Simulation summary

Formula	Space group	Case	Theory	Remark	Result
monoclinic Ti7MoCN3	Cm	-	DFT (PBEsol)	-	electronic DOS in a window of about ±0.4 eV centered on the Fermi energy 0.485 states/eV per atom
tetragonal HfCuAl5	P4/mmm	neutral boron interstitial, calculated in a cell of 28 atoms	HISS	-	electronic DOS in a window of about ±0.4 eV centered on the Fermi energy 0.323 states/eV per atom
γ2-Mn5Al8	R3m	magnesium dopant on a manganese site (next to 6 Al and 6 Mn), 1 in every 10 substituted	HSE06 hybrid DFT	-	electronic DOS in a window of about ±0.4 eV centered on the Fermi energy 0.375 states/eV per atom; electron spin polarization in an energy window around E_F -24.56 %; largest on-site spin moment 3.738 μ_B
cubic ScIrCoIn	F-43m	neutral antisite indium on the scandium sublattice, calculated in a cell of 32 atoms	r2SCAN+SOC	-	electronic DOS in a window of about ±0.4 eV centered on the Fermi energy 0.463 states/eV per atom
A15 Ti3Pt	-	yttrium dopant on a platinum site, 25% Y doping	AM05	doubtful: the average over energy may be far from the value at the Fermi level itself, and can even change the other way	electronic DOS in a window of about ±0.4 eV centered on the Fermi energy 1.299 states/eV per atom
PdFe2CoNi	P4mm	-	r2SCAN meta-GGA	-	electronic DOS in a window of about ±0.4 eV centered on the Fermi energy 0.701 states/eV per atom; electron spin polarization in an energy window around E_F -58.33 %; largest on-site spin moment 3.223 μ_B
cubic LaMnAl3	Pm-3m	neutral antisite aluminum on the lanthanum sublattice, calculated in a cell of 40 atoms	DFT-LDA	-	electronic DOS in a window of about ±0.4 eV centered on the Fermi energy 0.416 states/eV per atom
tetragonal Ag12Ga3Sn	P4/mmm	silicon dopant on a gallium site (site 2 of 2), 1 in every 6 substituted	DFT (PBEsol)	doubtful: the k-mesh, or the interpolation on it, may be too coarse	electronic DOS in a window of about ±0.4 eV centered on the Fermi energy 0.336 states/eV per atom
orthorhombic Ti2RuCoSi2	Pmn21	-	DFT (PBEsol)	-	electronic DOS in a window of about ±0.4 eV centered on the Fermi energy 0.703 states/eV per atom; modulus of rigidity (Hill average) 91.32 GPa; Young's modulus (Voigt–Reuss–Hill average) 237.9 GPa; Poisson's ratio ν_H in the Hill approximation 0.303; v_L (polycrystal) 7.097 km/s; polycrystalline transverse sound velocity 3.774 km/s
trigonal Sr3Al2SnO9	P-3m1	-	r2SCAN meta-GGA	doubtful: the average over energy may be far from the value at the Fermi level itself, and can even change the other way	electronic DOS in a window of about ±0.4 eV centered on the Fermi energy 0.576 states/eV per atom
tetragonal Ca2Ir4NiP3	P-4m2	copper dopant on an iridium site (site 3 of 3), 1 in every 12 substituted	DFT-LDA	-	electronic DOS in a window of about ±0.4 eV centered on the Fermi energy 0.524 states/eV per atom
rhombohedral Sn5Si2Ge7	R3m	neutral hydrogen interstitial, calculated in a cell of 42 atoms	HISS	-	electronic DOS in a window of about ±0.4 eV centered on the Fermi energy 0.088 states/eV per atom
trigonal Ta3Nb2CrC6	P3m1	neutral antisite tantalum on the niobium sublattice (site 2 of 2), calculated in a cell of 48 atoms	DFT (PBEsol)	-	electronic DOS in a window of about ±0.4 eV centered on the Fermi energy 0.403 states/eV per atom; electron spin polarization in an energy window around E_F 15.97 %; total spin magnetic moment of the cell 6.28 μ_B; largest on-site spin moment 1.578 μ_B
tetragonal Nb2MoCu	P4/mmm	neutral antisite molybdenum on the niobium sublattice, calculated in a cell of 32 atoms	DFT (PBEsol)	-	electronic DOS in a window of about ±0.4 eV centered on the Fermi energy 0.743 states/eV per atom
trigonal Fe4Co	P-3m1	nickel dopant on an iron site (site 3 of 4), 12.5% Ni doping	optB86b-vdW	-	electronic DOS in a window of about ±0.4 eV centered on the Fermi energy 1.398 states/eV per atom; electron spin polarization in an energy window around E_F -39.82 %; total spin magnetic moment of the cell 21.68 μ_B; largest on-site spin moment 2.532 μ_B
monoclinic Ba2SrReO6	C2/m	-	DFT (PBEsol)	-	electronic DOS in a window of about ±0.4 eV centered on the Fermi energy 0.500 states/eV per atom
monoclinic Ba2Cu3O5	C2/m	chromium dopant on a copper site (4-fold site), 1 in every 15 substituted	r2SCAN+rVV10	-	electronic DOS in a window of about ±0.4 eV centered on the Fermi energy 0.227 states/eV per atom; electron spin polarization in an energy window around E_F 20.99 %; total spin magnetic moment of the cell 2.777 μ_B; largest on-site spin moment 2.344 μ_B
monoclinic Sr3Cu9Al2	C2/m	iron dopant on a copper site (4-fold site), 1 in every 18 substituted	r2SCAN+rVV10	-	electronic DOS in a window of about ±0.4 eV centered on the Fermi energy 0.427 states/eV per atom; electron spin polarization in an energy window around E_F -4.06 %; largest on-site spin moment 2.919 μ_B
BaCoO3	R-3m	Mn substituting for Co (site 1 of 2), 1 in 6	vdW-DF2	-	electronic DOS in a window of about ±0.4 eV centered on the Fermi energy 0.522 states/eV per atom; electron spin polarization in an energy window around E_F -58.33 %; total spin magnetic moment of the cell 7.993 μ_B; largest on-site spin moment 2.442 μ_B
rhombohedral V3FeGaSe8	R3m	-	r2SCAN meta-GGA	-	electronic DOS in a window of about ±0.4 eV centered on the Fermi energy 0.315 states/eV per atom; electron spin polarization in an energy window around E_F 7.92 %; largest on-site spin moment 2.235 μ_B
orthorhombic TaIrSi	Pnma	manganese dopant on a tantalum site, 1 in every 8 substituted	HSE06 hybrid DFT	-	electronic DOS in a window of about ±0.4 eV centered on the Fermi energy 0.257 states/eV per atom; electron spin polarization in an energy window around E_F 4.86 %; total spin magnetic moment of the cell 3.916 μ_B; largest on-site spin moment 4.232 μ_B
Au4Zn3In	P4/mmm	neutral Zn vacancy (site 2 of 3), 32-atom cell	DFT (PBEsol)	-	electronic DOS in a window of about ±0.4 eV centered on the Fermi energy 0.276 states/eV per atom
hexagonal LaPt2Ag3	P6/mmm	neutral lanthanum monovacancy, calculated in a cell of 36 atoms	HSE06 hybrid DFT	-	electronic DOS in a window of about ±0.4 eV centered on the Fermi energy 0.270 states/eV per atom
Ni3Ga7	Im-3m	-	HSE12s	-	electronic DOS in a window of about ±0.4 eV centered on the Fermi energy 0.188 states/eV per atom
tetragonal Pt6AgSn	P4/mmm	lithium dopant on a silver site, 1 in every 4 substituted	r2SCAN+SOC	-	electronic DOS in a window of about ±0.4 eV centered on the Fermi energy 0.774 states/eV per atom
orthorhombic Ge8SiC	Imm2	antimony dopant on a silicon site, 1 in every 5 substituted	r2SCAN meta-GGA	-	electronic DOS in a window of about ±0.4 eV centered on the Fermi energy 0.104 states/eV per atom
monoclinic Sn3Sb4	C2/m	gallium dopant on a tin site (site 1 of 3), 1 in every 18 substituted	optB88-vdW	-	electronic DOS in a window of about ±0.4 eV centered on the Fermi energy 0.382 states/eV per atom
BaSrRhO3	C2/m	-	HSE06 hybrid DFT	-	electronic DOS in a window of about ±0.4 eV centered on the Fermi energy 0.268 states/eV per atom
Ag3As2O8	P-1	neutral Li interstitial, 26-atom cell	HSE06 hybrid DFT	-	electronic DOS in a window of about ±0.4 eV centered on the Fermi energy 0.196 states/eV per atom
Co15PdMn8Ga8	F-43m	-	r2SCAN-L	-	electronic DOS in a window of about ±0.4 eV centered on the Fermi energy 0.607 states/eV per atom; electron spin polarization in an energy window around E_F 46.47 %; largest on-site spin moment 2.884 μ_B
Ti2W2CoPt3Si8	C2/m	-	EV93	-	electronic DOS in a window of about ±0.4 eV centered on the Fermi energy 0.458 states/eV per atom
Y6Ge2Se3S	P-1	-	r2SCAN+SOC	-	electronic DOS in a window of about ±0.4 eV centered on the Fermi energy 0.278 states/eV per atom